Calculated properties

* (101) surface of α-cristobalite SiO₂ bearing 2.4 trimethylsiloxy and 2.4 OH groups per square nanometer, Ti atom (bonded to 4 F, and to O of the surface) of intact adsorbed TiF4, coverage 0.61 × 10¹⁴ cm⁻²: r²SCAN on r²SCAN+rVV10 geometries (remark: one of several forms of this termination; less sure, as electrons probably drifted into a level that the hole pulls down) Bader charge on Ti in the core-hole state, including the charge of the hole 2.20 e, gain in QTAIM electron population of the adsorbate due to the core hole (exaggerates the charge transfer) 0.63
* amorphous Ga-Zn oxide (Ga:Zn = 2:1), O atom (bonded to 2 Ga and 1 Zn; 2.85 Å from the defect) at an O vacancy holding one H (charge +1; as H on metal; the missing O was bonded to 3 Ga; nearest metals Ga at 1.7 Å, Ga at 2.1 Å, Ga at 3.0 Å, Ga at 3.0 Å and Zn at 3.1 Å): r²SCAN (remark: such values missed their lab check; a learned potential made the glass) ¹⁷O quadrupolar coupling constant C_Q -4.65 MHz, electric field gradient asymmetry parameter 0.67
* NiAl (nickel monoaluminide) (No. 221), osmium diffusing by the vacancy mechanism, occupying the Ni lattice site, associated with a missing Ni atom: optB86b-vdW on r²SCAN geometries (remark: not checked against measurements; activation energies built on it missed their lab check) migration barrier in all three dimensions 3.65 eV, highest transition-state energy among the impurity hops, referenced to the ground-state impurity–vacancy complex 3.65 eV
* adsorbed cyclo[CH(SiH₃)CHCHCHCH] on the Si-terminated Mo₅Si₃(110) surface: rev-vdW-DF2 (remark: this method missed its lab check on binding energies; some starts fell apart, so it may be short-lived) ΔG of adsorption at 200 °C and a pressure of 10 Pa, harmonic adsorbate model -0.30 eV, ΔG of adsorption at 300 °C and a pressure of 10 Pa, harmonic adsorbate model 0.02 eV, ΔG of adsorption at 400 °C and a pressure of 10 Pa, harmonic adsorbate model 0.33 eV
* an As vacancy with added H near the interface of Al2O3 on As-terminated GaAs(001), 0.7 Å into the GaAs from interface 1, the upper As-terminated (001) face of GaAs against Al2O3: HSE06 (remark: one site in one model; includes a wider rearrangement of the stack; the defect moves or rebonds away from this site; its depth differs with its charge; not checked against measurements) H binding energy, interstitial reference 7.3 Å into the GaAs (positive = bound), EF at the GaAs midgap 2.13 eV, binding energy (bound if positive) versus interstitial H at a depth of 7.3 Å in GaAs, Fermi energy at the CBM of GaAs 1.72 eV
* m-zirconia, oxygen vacancy adjacent to titanium replacing zirconium, charge +2, on the O site with 3 Zr at 2.05 to 2.16 Å, atom: Ti with 6 O at 1.89 to 2.27 Å, part of the defect: r²SCAN ground-state Bader charge of Ti 2.27 e
* zinc blende AlN with Sr on 12.5% of the cation sites and Ge on 12.5% of the cation sites, stress-free, one quasi-random Al36Sr6Ge6N48 cell: HSE06 on r²SCAN+rVV10 geometries (remark: not checked against measurements) energy relative to the wurtzite-type (B4) structure 35.3 meV per formula unit
* manganese-doped GaAs (F-43m) with a dopant concentration of 6.9×10²⁰ atoms/cm³ (3.12% of the gallium replaced), periodically repeated neutral impurity with -43m point symmetry, at the pure host's r2SCAN lattice constants: r²SCAN mean lattice strain Δa/a on cell relaxation 0.048 %, linear lattice strain per unit dopant concentration 0.70 Å³